Calculated properties

the second transition state in the aqueous cleavage of the Ge-Ge bond of GeH2(OH)-GeH3 (a cluster model of germanium) by water (helped by H3PO4) (3 further explicit waters, etchant at 1 mol/L, direct path with no adduct; at this point: H transfer) was studied in ωB97M-V/SMD//B3LYP-D4, where its intrinsic atomic orbital charge on the central Ge equals 1.18 e and its intrinsic atomic orbital charge on the leaving Ge equals -0.26 e.